First-principles data

Y3NpSb4 (space group Pm-3m)
functional: DFT (LDA)
remark: doubtful: it includes the strain energy of another functional's geometry
energy of mixing from NpSb and YSb in the Fm-3m structure: 12.75 meV/atom